Formula  System  Theory  Remark  Result
4H-SiC(0001) with all other sites capped by H  reaction H(g) + SiH3* → SiH2* + H2(g) (abstraction by a radical) at a surface Si atom, H bonded to a neighbouring Si, A = 0.98 nm² per cell  ωB97M-V//r²SCAN+rVV10  not checked against measurements  E_ads before reaction (negative = bound) -0.01 eV; reaction energy with both reactants and products at infinite separation -0.74 eV; reaction energy from separated reactants to adsorbed products, before desorption -0.79 eV; desorption energy of the gas-phase product 0.05 eV
Ge(110), with one H on each top Ge atom  etch step (*Ge)(*GeH)2Ge• + C2F6(g) → (*Ge)(*GeH)2GeF + CF3(CF2)(g) (the dangling bond taking F from C2F6), 1.36 nm² cell  r²SCAN+rVV10  not checked against measurements  adsorption energy E_ads before reaction (negative = exothermic) -0.20 eV; E_rxn (non-interacting products minus non-interacting reactants) 0.45 eV; reaction energy from separated reactants to adsorbed products 0.18 eV; desorption energy E_des of the volatile product 0.27 eV
OH-terminated amorphous Ta2O5 (4.7 OH nm⁻²)  reaction O-AlMe2* + H2O → O-AlMe(OH)* + CH4 (co-reactant's ligand exchange; following O-H* + AlMe3 → O-AlMe2* + CH4; the grafted Al is bonded to one O and one OH of the surface), simulation box cross-sectional area: 1.27 nm2  r²SCAN+rVV10  not checked against measurements; one patch of a glass that a learned potential made  adsorption energy E_ads of the reactant (negative = exothermic) -1.03 eV; E_rxn (non-interacting reactants to non-interacting products) -1.47 eV; E_rxn at the preferred site among those considered (non-interacting reactants to non-interacting products) -1.52 eV; reaction energy from isolated reactants to adsorbed products (before desorption) -1.63 eV; E_des of the gas-phase product 0.16 eV
otherwise clean InN(11-20)  reaction NH3(g) + CH3* → NH2* + CH4(g) (exchange with a surface group; the molecule's H atom bonds to the surface group's C atom, and the rest of the molecule stays on the surface) at a surface In atom, a neighbouring N bears H, 1.40 nm² cell  r²SCAN+rVV10  not checked against measurements  E_ads before reaction (negative = bound) -1.59 eV; reaction energy with both reactants and products at infinite separation -0.17 eV; reaction energy from separated reactants to adsorbed products, before desorption -0.37 eV; desorption energy of the gas-phase product 0.20 eV
bare α-quartz SiO2(0001), closed by siloxane bridges  reaction NH3 → NH2* + H* (dissociative adsorption), 1.44 nm² cell  HSE06-D3(BJ)//r²SCAN+rVV10  not checked against measurements  adsorption energy E_ads of the reactant (negative = exothermic) -0.18 eV; reaction energy from the separated reactants to the product, at the best site found -0.24 eV
β-Si3N4(0001) with 6.0 F and 6.0 NH per nm²  ligand transfer F* + SiCl3(CH3) → Cl* + SiFCl2(CH3), which hands Cl to a top Si atom (originally bonded to 3 N and 1 F), 1.50 nm² cell  ωB97M-V//r²SCAN+rVV10 with a CCSD(T) cluster correction  not checked against measurements  E_ads before reaction (negative = bound) -0.44 eV; energy of the separated products relative to the separated reactants 0.11 eV; reaction energy from the separated reactants to the adsorbed products, before desorption -0.37 eV; desorption energy of the volatile product 0.49 eV
clean InP(110) surface  reaction Si2H6(g) → SiH3* + SiH3* (dissociative adsorption; SiH3 goes to the In atom and SiH3 to the P atom) at two top atoms that face each other across a trough (bare In and bare P), simulation box cross-sectional area: 1.47 nm2  HSE06-D3(BJ)//r²SCAN+rVV10  not checked against measurements  adsorption energy E_ads of the reactant (negative = exothermic) -0.81 eV; E(product) − E(separated reactants) -0.86 eV
dimerized Si(100)-(2×1) with one terminal Si-H bond per dimer atom  etch step (*Si)2(*SiH)SiH + HCl(g) → (*Si)2SiHCl + *SiH2 (HCl breaking the Si-Si dimer bond; doped with P; P in place of a subsurface Si, two bonds from the site), simulation box with 1.18 nm² in-plane area  HSE06-D3(BJ)//r²SCAN+rVV10  not checked against measurements; a state is metallic, and so sensitive to the k-mesh; its electronic state is in doubt  adsorption energy E_ads before reaction (negative = exothermic) -0.24 eV